amorphous Ga-Zn-O with Ga:Zn = 1:5, O atom (bonded to 4 Zn; 2.86 Å from the defect) at an O vacancy with one H 2.3 Å away (charge -1; as H on metal; the missing O was bonded to 2 Ga and 1 Zn; the metals nearest to the vacant site are Ga at 1.6 Å, Ga at 1.8 Å, Zn at 2.5 Å, Zn at 2.9 Å and Zn at 3.3 Å) | r2SCAN (remark: not checked against measurements; a learned potential made the glass; metals trap two of the electrons, and in HSE06 such forms are almost never as stable as charge +1; without the cell's charged background, about 0.2 eV higher per unit of positive charge; with the core hole its sign may differ) | initial-state O 1s core-level binding energy shift relative to the O average in the defect-free film -0.08 eV | O 1s binding energy shift in the initial-state approximation, relative to the same atom without the defect -0.46 eV
a-InGaZnO (In:Ga:Zn = 1:4:1), O atom (bonded to 1 In, 1 Ga and 1 Zn; 3.66 Å from the defect) at an O vacancy holding one H (charge +1; as H on metal; the missing O was bonded to 1 In, 1 Ga and 1 Zn; nearest metals Ga at 1.9 Å, In at 2.1 Å, Zn at 2.2 Å, Ga at 3.5 Å and Zn at 3.6 Å) | r2SCAN (remark: not checked against measurements; a learned potential made the glass; without the cell's charged background, about 0.2 eV higher per unit of positive charge; with the core hole its sign may differ) | initial-state O 1s core-level binding energy shift relative to the O average in the defect-free film -0.51 eV | O 1s binding energy shift in the initial-state approximation, relative to the same atom without the defect 0.01 eV
amorphous In-Zn-O with In:Zn = 2:1, O atom (bonded to 2 In and 2 Zn; 3.14 Å from the defect) at an O vacancy holding one H (charge +1; as H on metal; the missing O was bonded to 2 In and 2 Zn; nearest metals Zn at 2.2 Å, Zn at 2.3 Å, In at 2.3 Å, In at 2.6 Å and In at 3.0 Å) | r2SCAN (remark: not checked against measurements; a learned potential made the glass; without the cell's charged background, about 0.2 eV higher per unit of positive charge; with the core hole its sign may differ) | initial-state O 1s core-level binding energy shift relative to the O average in the defect-free film -0.05 eV | O 1s binding energy shift in the initial-state approximation, relative to the same atom without the defect 0.03 eV
amorphous In-Zn-O with In:Zn = 1:2, O atom (bonded to 1 In and 2 Zn; 3.01 Å from the defect) at an O vacancy (charge 0; the missing O was bonded to 2 In and 2 Zn; nearest metals In at 1.7 Å, Zn at 2.1 Å, Zn at 2.4 Å, In at 2.6 Å and Zn at 3.2 Å) | r2SCAN (remark: not checked against measurements; a learned potential made the glass; it may ionize in a larger cell; with the core hole its sign may differ) | initial-state O 1s core-level binding energy shift relative to the O average in the defect-free film -0.12 eV | O 1s binding energy shift in the initial-state approximation, relative to the same atom without the defect 0.18 eV